Simulation summary

According to r2SCAN, Re at an Ti site in a-TiN (mean over sites) (remark: a learned potential made the glass) has a net Bader charge of Re of 0.79 e, a V$_{Bader}$(Re) of 16.6 Å³, a magnetic moment per Re atom of 0.0 Bohr magnetons and a separation of the rhenium atom from its closest neighbor of 2.00 Å.

According to r2SCAN+rVV10, one Re adatom on free-standing monolayer 1H-MoS$_{2}$ with a 21.8° pentagon-heptagon tilt boundary containing S-S bonds (where it lands) has a net Bader charge of Re of 0.89 e, a Hirshfeld-partitioned spin magnetization on Re of 0.00 Bohr magnetons, a net spin magnetization of 1 Bohr magnetons, a minimum Re–S distance of 2.33 Å and a minimum Re–Mo distance of 2.54 Å.